With transition-state theory on rev-vdW-DF2//r2SCAN+rVV10, we obtain for the reaction MoF6 → MoF4* + F* + F* (in which further bonds part too) on clean (110) facet of W (1.13 nm² surface unit cell, gas-phase pressure of 10 Pa) (remark: this method missed its lab check on sticking probabilities; a higher saddle may lie on the way; a structure isn't fully relaxed; its electronic state is in doubt; other bonds change too; the saddle may be that of another motion; with estimated vibrations) an Arrhenius activation energy for reaction from the adsorbed state (250 °C) of 0.01 eV, a lg(k/s⁻¹) for the reaction starting from the adsorbed state, 250 °C of 12.4, a decadic logarithm of the reverse reaction rate constant, k in s⁻¹, at 250 °C of -10.3 and a log10 of the reaction probability at 250 °C of 0.0.

With transition-state theory on optB88-vdW//r2SCAN+rVV10, we obtain for the reaction InMe3 → InMe2* + Me* (InMe3 = trimethylindium) on bare TiN(100) (1.16 nm² cell, gas at 10 Pa) (remark: r2SCAN+rVV10 missed its lab check on sticking probabilities; a structure isn't fully relaxed) an Arrhenius activation energy for reaction from the adsorbed state (250 °C) of 0.58 eV, a lg(k/s⁻¹) for the reaction starting from the adsorbed state, 250 °C of 7.4, a decadic logarithm of the reverse reaction rate constant, k in s⁻¹, at 250 °C of 9.4 and a log10(forward TOF / s⁻¹) at 250 °C, without the back reaction of 4.2.

Calculations on the reaction Ru(tmm)(CO)3 → Ru(tmm)(CO)2* + CO (Ru(tmm)(CO)3 = tricarbonyl(trimethylenemethane)ruthenium) at a full inhibitor layer of (dimethylamino)trimethylsilane (bound by SiMe3(NMe2) + H* → SiC3H9* + C2H7N; 2.8 per nm²), less one molecule per cell, on amorphous SiO2 with 4.1 OH per 100 Å² of surface (1.45 nm² surface unit cell, gas-phase pressure of 10 Pa) with transition-state theory on rev-vdW-DF2//r2SCAN+rVV10 (remark: not checked against measurements; one patch of a glass that a learned potential made; the slab has a lower form; with estimated vibrations) yield an Arrhenius activation energy for reaction from the adsorbed state (250 °C) of 1.83 eV, a lg(k/s⁻¹) for the reaction starting from the adsorbed state, 250 °C of -5.7, a decadic logarithm of the reverse reaction rate constant, k in s⁻¹, at 250 °C of 8.9, an Arrhenius desorption energy E_des of the gaseous product, T = 250 °C of 0.22 eV, a log10 of the first-order rate constant for desorption of the gaseous product in s⁻¹ at 250 °C of 13.0 and a log10 of the reaction probability at 250 °C of -19.3.

Calculations on the reaction [C6H5S]* + HfCp(NMe2)3 → NMe2* + [C6H5S]Hf(C5H5)(NMe2)2 (HfCp(NMe2)3 = (cyclopentadienyl)tris(dimethylamido)hafnium) at a full inhibitor layer of benzenethiol (bound by PhSH → C6H5S* + ½ H2; 5.4 per nm²), less one molecule per cell, on clean (111) facet of Cu (1.48 nm² surface unit cell, gas-phase pressure of 10 Pa) with transition-state theory on optB88-vdW//r2SCAN+rVV10 (remark: not checked against measurements; a higher saddle may lie on the way; a surface atom is drawn up, over an unknown barrier; an inhibitor lifts off the surface, over an unknown barrier; from a constrained structure, not a true saddle; with estimated vibrations) yield an Arrhenius activation energy for reaction from the adsorbed state (250 °C) of 1.68 eV, a lg(k/s⁻¹) for the reaction starting from the adsorbed state, 250 °C of -3.5 and a log10 of the reaction probability at 250 °C of -25.6.

Calculations on the reaction AlMe3 → AlMe2* + Me* (AlMe3 = trimethylaluminium) at a full inhibitor layer of butanethiol (bound by BuSH → C4H9S* + ½ H2; 5.7 per nm²) on bare Ru(0001) (1.57 nm² cell, gas at 10 Pa) with transition-state theory on r2SCAN+rVV10 (remark: not checked against measurements; from a constrained structure, not a true saddle; the inhibitors move aside, over an unknown barrier; the top may be a constrained point on the way into the layer; with estimated vibrations) yield an Arrhenius activation energy for reaction from the adsorbed state (250 °C) of 1.69 eV, a log10 of the first-order pre-exponential factor for reaction of the adsorbed species in s⁻¹ at 250 °C of 10.9, a lg(k/s⁻¹) for the reaction starting from the adsorbed state, 250 °C of -5.4, a decadic logarithm of the reverse reaction rate constant, k in s⁻¹, at 250 °C of 1.0 and a log10(forward TOF / s⁻¹) at 250 °C, without the back reaction of -13.6.

Calculations on the reaction Si2H6 → SiH2(SiH3)* + H* on bare Si0.5Ge0.5(100), with buckled dimers (p(2×2)) (1.22 nm² cell, gas at 10 Pa) with transition-state theory on optB88-vdW//r2SCAN+rVV10 (remark: r2SCAN+rVV10 missed its lab check on sticking probabilities; a lower path may exist; one random arrangement of the alloy) yield an Arrhenius activation energy for reaction from the adsorbed state (250 °C) of 0.28 eV, a lg(k/s⁻¹) for the reaction starting from the adsorbed state, 250 °C of 8.6, a decadic logarithm of the reverse reaction rate constant, k in s⁻¹, at 250 °C of -0.4 and a log10(forward TOF / s⁻¹) at 250 °C, without the back reaction of 2.2.

With transition-state theory on rev-vdW-DF2//r2SCAN+rVV10, we obtain for the reaction [C2H3O2]* + MoCl5 → Cl* + [C2H3O2]MoCl4* at a full inhibitor layer of acetic acid (bound by AcOH → C2H3O2* + ½ H2; 6.8 per nm²) on clean (0001) facet of Co (1.47 nm² surface unit cell, gas-phase pressure of 10 Pa) (remark: not checked against measurements; an unconfirmed saddle; each molecule is taken to wait as the bound ion; the adsorbed precursor is ionized, so this holds only at about one per cell; with estimated vibrations) an Arrhenius activation energy for reaction from the adsorbed state (400 °C) of 1.94 eV, a lg(k/s⁻¹) for the reaction starting from the adsorbed state, 400 °C of -2.4 and a log10(forward TOF / s⁻¹) at 400 °C, without the back reaction of -6.3.

Calculations on the reaction O-H* + Ru(EtCp)2 → O-Ru(EtCp)* + EtCpH (Ru(EtCp)2 = bis(ethylcyclopentadienyl)ruthenium) at a full inhibitor layer of bis(dimethylamino)dimethylsilane (bound by SiMe2(NMe2)2 + H* → SiC4H12N* + C2H7N; 2.0 per nm²) on β-Si3N4(0001) with 6.0 OH and 6.0 NH per nm² (1.50 nm² cell, gas at 10 Pa) with transition-state theory on optB88-vdW//r2SCAN+rVV10 (remark: not checked against measurements; from a constrained structure, not a true saddle; the slab has a lower form; with estimated vibrations) yield an Arrhenius activation energy for reaction from the adsorbed state (250 °C) of 4.07 eV, a lg(k/s⁻¹) for the reaction starting from the adsorbed state, 250 °C of -26.0 and a log10 of the reaction probability at 250 °C of -37.7.

Calculations on the reaction O-H* + Ru(acac)2(CO)2 → O-Ru(acac)(CO)2* + Hacac (Ru(acac)2(CO)2 = bis(acetylacetonato)dicarbonylruthenium) on amorphous MoO3 with 4.1 OH per nm² (a model of molybdenum's native oxide) (1.46 nm² cell, gas at 10 Pa) with transition-state theory on HSE06-D3(BJ)//r2SCAN+rVV10 (remark: r2SCAN+rVV10 missed its lab check on sticking probabilities; an upper limit; from a constrained structure, not a true saddle; one patch of a glass that a learned potential made; with estimated vibrations) yield an Arrhenius activation energy for reaction from the adsorbed state (250 °C) of 0.91 eV, a lg(k/s⁻¹) for the reaction starting from the adsorbed state, 250 °C of 2.4 and a log10 of the reaction probability at 250 °C of -6.2.

Calculations on the reaction MoCl5 → MoCl4* + Cl* at a full inhibitor layer of acetic acid (bound by AcOH + OH* → C2H3O2* + H2O; 6.7 per nm²) on amorphous HfO2 with 6.7 OH per nm² (1.19 nm² cell, gas at 10 Pa) with transition-state theory on HSE06-D3(BJ)//r2SCAN+rVV10 (remark: not checked against measurements; from a constrained structure, not a true saddle; one patch of a glass that a learned potential made; with estimated vibrations) yield an Arrhenius activation energy for reaction from the adsorbed state (400 °C) of 5.37 eV, a lg(k/s⁻¹) for the reaction starting from the adsorbed state, 400 °C of -27.0 and a log10 of the reaction probability at 400 °C of -36.0.

With transition-state theory on HSE06-D3(BJ)//r2SCAN+rVV10, we obtain for the reaction O-H* + Mo(NMe2)4 → O-Mo(NMe2)3* + HNMe2 (Mo(NMe2)4 = tetrakis(dimethylamido)molybdenum) at a full inhibitor layer of acetylacetone (enol) (bound by Hacac + OH* → C5H7O2* + H2O; 3.6 per nm²) on amorphous Al2O3 with 7.2 OH per 100 Å² of surface (1.11 nm² surface unit cell, gas-phase pressure of 10 Pa) (remark: not checked against measurements; a surface atom is drawn up, over an unknown barrier; an unconfirmed saddle; one patch of a glass that a learned potential made; the slab has a lower form; with estimated vibrations) an Arrhenius activation energy for reaction from the adsorbed state (250 °C) of 3.45 eV, a lg(k/s⁻¹) for the reaction starting from the adsorbed state, 250 °C of -23.8, a decadic logarithm of the reverse reaction rate constant, k in s⁻¹, at 250 °C of 2.6 and a log10 of the reaction probability at 250 °C of -36.9.

Calculations on the reaction O-H* + SiMe3(NMe2) → O-SiMe3* + HNMe2 (SiMe3(NMe2) = (dimethylamino)trimethylsilane) on (0001) face of 4H-SiC with a single OH on every outermost silicon (0.98 nm² surface unit cell, gas-phase pressure of 10 Pa) with transition-state theory on ωB97M-V//r2SCAN+rVV10 (remark: r2SCAN+rVV10 missed its lab check on sticking probabilities; a higher saddle may lie on the way; on the hexagonally stacked one of this polytype's two terraces) yield an Arrhenius activation energy for reaction from the adsorbed state (250 °C) of 1.71 eV, a lg(k/s⁻¹) for the reaction starting from the adsorbed state, 250 °C of -7.8, a decadic logarithm of the reverse reaction rate constant, k in s⁻¹, at 250 °C of -9.0 and a log10 of the reaction probability at 250 °C of -20.1.

Calculations on the reaction C4H9S* + H2O → BuSH + OH* at a full inhibitor layer of butanethiol (bound by BuSH + OH* → C4H9S* + H2O; 2.7 per nm²) on amorphous TiO2 with 4.1 OH per 100 Å² of surface (1.46 nm² surface unit cell, gas-phase pressure of 10 Pa) with transition-state theory on HSE06-D3(BJ)//r2SCAN+rVV10 (remark: r2SCAN+rVV10 missed its lab check on layers' densities and losses; one patch of a glass that a learned potential made) yield an Arrhenius activation energy for reaction from the adsorbed state (250 °C) of 0.50 eV, a lg(k/s⁻¹) for the reaction starting from the adsorbed state, 250 °C of 7.6, a decadic logarithm of the reverse reaction rate constant, k in s⁻¹, at 250 °C of 7.0, an Arrhenius desorption energy E_des of the gaseous product, T = 250 °C of 0.93 eV, a log10 of the first-order rate constant for desorption of the gaseous product in s⁻¹ at 250 °C of 8.3 and a log10 of the reaction probability at 250 °C of -2.3.

Calculations on the reaction O-H* + MoOF4 → O-MoOF3* + HF on Cu native-oxide surrogate, Cu2O(100) with 5.6 bridging OH per square nanometer (1.43 nm² surface unit cell, gas-phase pressure of 10 Pa) with transition-state theory on HSE06-D3(BJ)//r2SCAN+rVV10 (remark: r2SCAN+rVV10 missed its lab check on sticking probabilities; a lower path may exist; an electron probably moves on adsorption; its electronic state is in doubt) yield an Arrhenius activation energy for reaction from the adsorbed state (250 °C) of 0.60 eV and a lg(k/s⁻¹) for the reaction starting from the adsorbed state, 250 °C of 7.3.

With transition-state theory on r2SCAN+rVV10, we obtain for the reaction MoCl5 → MoCl4* + Cl* at a full inhibitor layer of 1-hexyne (bound by BuCCH → C6H9* + ½ H2; 5.9 per nm²) on clean (110) facet of Mo (1.54 nm² surface unit cell, gas-phase pressure of 10 Pa) (remark: not checked against measurements; a structure isn't fully relaxed; from a constrained structure, not a true saddle; the adsorbed precursor is ionized, so this holds only at about one per cell; the top may be a constrained point on the way into the layer; with estimated vibrations) an Arrhenius activation energy for reaction from the adsorbed state (400 °C) of 3.16 eV, a log10 of the first-order pre-exponential factor for reaction of the adsorbed species in s⁻¹ at 400 °C of 12.0 and a lg(k/s⁻¹) for the reaction starting from the adsorbed state, 400 °C of -11.7.